First-principles data

## wurtzite cadmium sulfide(11-20) surface, 6.3 Å thick film
HSE06@PBE results
CBM depth below vacuum: 3.90 eV
experimental value: CdS (P63mc): electron affinity 4.5 eV (n-type)